* BiOS2Y (P4/nmm, No. 129), at 300 K: r2SCAN+rVV10 κ-weighted median phonon group velocity for transport along the least conductive direction 2.1 km/s, median relaxation time τ of the heat carriers in the most thermally resistive direction 37 ps
* AuBaO2 (C2/m, No. 12), at 300 K: r²SCAN κ-weighted median phonon group velocity for transport along the least conductive direction 1.2 km/s, median relaxation time τ of the heat carriers in the most thermally resistive direction 15 ps